crystal & system & theory & Ru-F distance (breaking bond) [Å] & Ru-F Mayer bond order (breaking bond) & Si-N distance (breaking bond) [Å] & Si-N Mayer bond order (breaking bond) & Ru-N distance (forming bond) [Å] & Ru-N Mayer bond order (forming bond) \\
\hline
transition state of the gas-phase ligand exchange RuOF4 + SiH3N(CH3)2 → RuO(N(CH3)2)F3 + SiH3F & singlet path & ωB97X-D3(BJ) & 2.15 & 0.38 & 2.00 & 0.58 & 2.02 & 0.73 \\